Calculated properties

LaSeO<sub>3</sub>F (P2<sub>1</sub>/m, no. 11); DFT-PBEsol; volume 19.1 Å³/atom
barium copper oxide Ba<sub>2</sub>CuO<sub>3</sub> (Immm, no. 71), (100) surface, thickness t = 9.4 Å; DFT-PBEsol; surface energy 1.24 J/m2
calcium copper antimonide CaCuSb (P6<sub>3</sub>/mmc, no. 194), (11-20) surface, thickness t = 4.4 Å; MACE-MPA-0 (machine-learned potential); surface energy 0.80 J/m2
yttrium manganese gold carbide Y<sub>2</sub>MnAuC (P4/mmm, no. 123), carbon-site oxygen, sublattice concentration 1/6; DFT (r2SCAN); density of states within about 0.4 eV of the Fermi level 0.442 states/eV per atom; net spin moment of the cell 0.001 μB
Al<sub>5</sub>N<sub>3</sub>As<sub>2</sub> (C2, no. 5); v2-sregTM; computed band gap 1.12 eV
titanium tantalum nitride Ti<sub>3</sub>TaN (Pm-3m, no. 221), nitrogen-site carbon, sublattice concentration 1/8; DFT (LDA); density of states within about 0.4 eV of the Fermi level 0.708 states/eV per atom
Ru<sub>11</sub>Rh<sub>3</sub> intermetallic (P3m1, no. 156); r2SCAN-L (remark: doubtful: it includes the strain energy of another functional's geometry); energy of formation 0.01 eV/atom
Ti<sub>5</sub>Ni<sub>3</sub> intermetallic (P4/mmm, no. 123); DFT-PBEsol; energy of formation -0.32 eV/atom